Within r²SCAN+rVV10, RuCp2 adsorbed on fluorinated bixbyite Y2O3(111), with 3.1 bridging F per nm² (coverage 0.52 per nm², intact) is found to have a length of the shortest adsorbate-to-surface C-Y bond of 3.02 Å, a largest Δr(Ru–C) upon adsorption of -0.010 Å and a maximum adsorption-induced C–C bond length change of 0.010 Å.